With GGA-PBEsol, we obtain for hcp nickel (11-20) (film thickness 4.9 Å) (remark: doubtful) a density of states within about 0.2 eV of the Fermi level of 1.985 states/eV per atom.
With GGA-PBEsol, we obtain for ScZrIn (P63/mmc) a lowest optical phonon at the zone centre (negative if imaginary) of 58.55 cm⁻¹.
Calculations on the (100) surface of ScPtCu (I4mm) (8.4 Å film) with MVS yield a work function of 3.7 eV.
With GGA-PBEsol, we obtain for NiCuAl2 (1 1 0) (Fm-3m, No. 225) (film thickness 10.3 Å) a surface energy of 1.5 J/m2.
With PET-OMat-S (machine-learned potential), we obtain for the (10-10) surface of Pb2Sn2SeTe3 (R-3m) (5.1 Å film) a surface energy of 0.2 J/m2.
Calculations on Ta substituting for Cu in delafossite ScCuO2 (R-3m) (1 in 7) with MACE-MPA-0 (machine-learned potential) yield a substitution energy of 0.3 eV.
Calculations on a neutral missing thallium atom (VTl) (3-fold site) in Tl2CuAsO4 (P2_1, No. 4) (32-atom cell, chemical potentials of the pure elements) with GGA-PBEsol yield a formation energy of 1.8 eV.
Calculations on ordered InP0.75As0.25 (11-20) (P3m1, No. 156) (film thickness 6.3 Å) with HISS yield a calculated smallest direct gap of 2.105 eV.
Calculations on lanthanum replacing calcium (LaCa) (4-fold site) in Ca4PdN2 (Cmcm, No. 63) (site fraction 1/16) with SevenNet-l3i5 (machine-learned potential) yield a substitution energy of -1.3 eV.
With r²SCAN, we obtain for the (001) surface of SrIrIn2 (Cmcm) (16.1 Å film) a density of states within about 0.2 eV of the Fermi level of 0.504 states/eV per atom.
With mBEEF, we obtain for the (001) surface of CrSbS3 (Pnma) (12.5 Å film) a magnetic moment of 0.6 μB/atom.
Calculations on an atomically thin sheet of ordered ZrSnS3.5Se0.5 (Pm, No. 6) (2 layers thick) with rVV10 (remark: doubtful) yield an ionization potential of 6.5 eV.
Calculations on rock-salt plutonium monoselenide with GGA-PBEsol yield a magnetic moment of 2.9 μB/atom.
Calculations on Ag substituting for Pt (next to 2 In and 10 Pt) in Pt5In (P-62m) (1 in 30) with r²SCAN yield a lattice constant a of 4.886 Å, a lattice constant c of 4.654 Å, a mean distance from the doped site to its 12 nearest neighbours of 2.842 Å and a change in volume per atom of 0.316 %.
With r²SCAN, we obtain for Co2CuAl3 (1 0 1) (P4/mmm, No. 123) (film thickness 10.8 Å) (remark: doubtful: the cells may be in different spin or electronic states, so their differences needn't come from the stated change) a work function of 4.1 eV.
Calculations on cadmium replacing indium (CdIn) (next to 1 Ag, 6 In and 4 Ni) in Ni5AgIn9 (P31m, No. 157) (5.56% Cd substitution) with SCAN+rVV10 yield a density of states within about 0.4 eV of the Fermi level of 0.313 states/eV per atom.